Calculated properties

## orthorhombic BiPO4(001) (space group Cmcm), 3.6 Å thick film
r2SCAN results
average distance from each atom to its closest neighbor: 1.648 angstrom
geometric slab thickness excluding atomic radii: 2.436 angstrom
shortest interatomic distance: 1.528 angstrom

## MgGeO3 (space group C2/m), (001) surface, 11.5 Å film
PBE results
average distance from each atom to its closest neighbor: 1.809 angstrom
geometric slab thickness excluding atomic radii: 10.40 angstrom
shortest interatomic distance: 1.716 angstrom

## hexagonal KMo2AgC2(11-20) (space group P-6m2), 6.2 Å thick film
PBEsol results
average distance from each atom to its closest neighbor: 2.243 angstrom
geometric slab thickness excluding atomic radii: 6.345 angstrom
shortest interatomic distance: 1.880 angstrom

## Si3N4, (0001)-oriented film, ≈7 Å thick, N → As substitution at the outermost N sites
PBEsol results
average distance from each atom to its closest neighbor: 1.791 angstrom
thickness t measured between outermost atomic centres: 8.252 angstrom
shortest interatomic distance between a substituted site and the remainder of the film: 2.824 angstrom

## Heusler Ni2MnSn(110) (space group Fm-3m), 6.4 Å thick film
PBE results
average distance from each atom to its closest neighbor: 2.552 angstrom
geometric slab thickness excluding atomic radii: 4.708 angstrom
shortest interatomic distance: 2.487 angstrom

## tetragonal YPtCd(110) (space group I4mm), 7.8 Å thick film
PBEsol results
average distance from each atom to its closest neighbor: 2.848 angstrom
geometric slab thickness excluding atomic radii: 5.380 angstrom
shortest interatomic distance: 2.779 angstrom

## tetragonal Sc2Ni2Sn(100) (space group P4/mbm), 10.5 Å thick film
LDA results
average distance from each atom to its closest neighbor: 2.538 angstrom
geometric slab thickness excluding atomic radii: 9.005 angstrom
shortest interatomic distance: 2.439 angstrom

## PdNb2Se6, sheet
PBE results
average distance from each atom to its closest neighbor: 2.548 angstrom
thickness t measured between outermost atomic centres: 3.935 angstrom
unit-cell parameter a: 3.392 angstrom
unit-cell edge length b: 19.02 angstrom
average distance d_avg from Se to the 3 nearest atoms: 2.612 angstrom